{"compound": "Pd3Ni3GeSi2", "space_group": "P-6", "system": "under biaxial strain of +1% in the (0001) plane", "method": "DFT-PBE", "density of states within about 0.2 eV of the Fermi level [states/eV per atom]": 0.265, "energy relative to the unstrained cell [meV/atom]": 0.703, "mean in-plane stress, positive in tension [GPa]": 1.248}
{"compound": "ordered Sn1.5Ge0.5C", "space_group": "I-4m2", "method": "DFT-PBEsol", "remark": "doubtful", "density of states within about 0.2 eV of the Fermi level [states/eV per atom]": 0.113}
{"compound": "PdNiGeSi", "space_group": "Pmn21", "method": "DFT-PBE", "density of states within about 0.2 eV of the Fermi level [states/eV per atom]": 0.260}
{"compound": "HfWCN", "space_group": "P3m1", "method": "revPBE", "density of states within about 0.2 eV of the Fermi level [states/eV per atom]": 0.366, "mean Fermi velocity [10⁵ m/s]": 3.628}
{"compound": "Ru2Co", "space_group": "C2/c", "method": "DFT-PBE", "density of states within about 0.2 eV of the Fermi level [states/eV per atom]": 1.051}
{"compound": "ordered Hf0.5Ti0.5FeH", "space_group": "Amm2", "method": "DFT-PBE", "density of states within about 0.2 eV of the Fermi level [states/eV per atom]": 0.762, "spin polarisation near the Fermi level [%]": -12.64, "largest spin moment on one atom [μB]": 0.253}
{"compound": "PdNiBi2", "space_group": "P-3m1", "method": "vdW-DF-C09", "density of states within about 0.2 eV of the Fermi level [states/eV per atom]": 0.607, "mean Fermi velocity [10⁵ m/s]": 6.394}
{"compound": "Pd6Ge2Si", "space_group": "P-62m", "system": "under biaxial strain of +3.6% in the (0001) plane", "method": "DFT-PBEsol", "density of states within about 0.2 eV of the Fermi level [states/eV per atom]": 0.266}
{"compound": "CsCl-type RuAl", "system": "+1% uniaxial strain parallel to [111]", "method": "DFT-PBE", "density of states within about 0.2 eV of the Fermi level [states/eV per atom]": 0.818, "mean Fermi velocity [10⁵ m/s]": 5.410, "energy relative to the unstrained cell [meV/atom]": 1.233, "uniaxial stress, positive in tension [GPa]": 2.982}
{"compound": "VSnS4", "space_group": "P3m1", "system": "same cell size and shape as VSnSe4", "method": "DFT (LDA)", "density of states within about 0.2 eV of the Fermi level [states/eV per atom]": 0.573, "spin polarisation near the Fermi level [%]": 91.00, "largest spin moment on one atom [μB]": 1.122}
{"compound": "Mo2Ru2NiSi4", "space_group": "P3m1", "method": "DFT-PBE", "density of states within about 0.2 eV of the Fermi level [states/eV per atom]": 0.660}
{"compound": "Fe2Ni", "space_group": "I4/mmm", "method": "DFT-r2SCAN", "density of states within about 0.2 eV of the Fermi level [states/eV per atom]": 0.699, "mean Fermi velocity [10⁵ m/s]": 4.216, "spin polarisation near the Fermi level [%]": -59.16, "largest spin moment on one atom [μB]": 2.845}
{"compound": "CoNiAs2", "space_group": "P-3m1", "system": "-1.6% uniaxial strain parallel to [11-20]", "method": "DFT-PBE", "density of states within about 0.2 eV of the Fermi level [states/eV per atom]": 0.673, "mean Fermi velocity [10⁵ m/s]": 4.338, "energy relative to the unstrained cell [meV/atom]": 1.354, "uniaxial stress, positive in tension [GPa]": -2.014}
{"compound": "rock salt ZrN", "system": "under biaxial strain of -1.5% in the (001) plane", "method": "DFT (LDA)", "density of states within about 0.2 eV of the Fermi level [states/eV per atom]": 0.308, "mean Fermi velocity [10⁵ m/s]": 10.72, "energy relative to the unstrained cell [meV/atom]": 11.96, "mean in-plane stress, positive in tension [GPa]": -11.48}
{"compound": "CoNi2GeAl2", "space_group": "P4mm", "system": "+2.4% uniaxial strain along [110]", "method": "WC", "density of states within about 0.2 eV of the Fermi level [states/eV per atom]": 0.541, "spin polarisation near the Fermi level [%]": -12.71, "largest spin moment on one atom [μB]": 0.626}
{"compound": "Hf3Co3Ge2Si", "space_group": "P-62m", "method": "DFT-PBE", "density of states within about 0.2 eV of the Fermi level [states/eV per atom]": 0.640, "spin polarisation near the Fermi level [%]": 7.66, "largest spin moment on one atom [μB]": 0.270}
{"compound": "YNi2B2C", "space_group": "I4/mmm", "system": "-2% uniaxial strain parallel to [001]", "method": "DFT-PBEsol", "density of states within about 0.2 eV of the Fermi level [states/eV per atom]": 0.426, "energy relative to the unstrained cell [meV/atom]": 2.382}
{"compound": "Mn2FeCo", "space_group": "Pmm2", "system": "+2% uniaxial strain along [001], other dimensions held", "method": "DFT-PBEsol", "remark": "doubtful", "density of states within about 0.2 eV of the Fermi level [states/eV per atom]": 1.129, "mean Fermi velocity [10⁵ m/s]": 2.779, "energy relative to the unstrained cell [meV/atom]": 6.679, "uniaxial stress, positive in tension [GPa]": 10.33}
{"compound": "HfNb3N4", "space_group": "Pmm2", "system": "under biaxial strain of -0.75% in the (010) plane", "method": "DFT (LDA)", "density of states within about 0.2 eV of the Fermi level [states/eV per atom]": 0.358}
{"compound": "ThPd", "space_group": "Pnma", "system": "ε_biax = +1.5% in the (001) plane, all other strains zero", "method": "DFT-r2SCAN", "density of states within about 0.2 eV of the Fermi level [states/eV per atom]": 0.839, "energy relative to the unstrained cell [meV/atom]": 7.276, "mean in-plane stress, positive in tension [GPa]": 3.036}
{"compound": "HfZrPtP", "space_group": "P21/m", "system": "same cell size and shape as HfZrNiP", "method": "DFT-PBEsol", "density of states within about 0.2 eV of the Fermi level [states/eV per atom]": 0.454}
{"compound": "Au2AlGaSSe3", "space_group": "P3m1", "system": "on the lattice of In2AlGaSSe3", "method": "PBE+D3(BJ)", "density of states within about 0.2 eV of the Fermi level [states/eV per atom]": 0.643}
{"compound": "Ag2CuAl", "space_group": "I-4m2", "method": "r2SCAN+rVV10", "density of states within about 0.2 eV of the Fermi level [states/eV per atom]": 0.299, "mean Fermi velocity [10⁵ m/s]": 10.87}
{"compound": "ZrSnTe4", "system": "sheet, -0.8% in-plane biaxial strain", "method": "DFT-PBEsol", "density of states within about 0.2 eV of the Fermi level [states/eV per atom]": 0.328, "energy relative to the unstrained cell [meV/atom]": 1.201, "mean in-plane stress, positive in tension [N/m]": -0.486}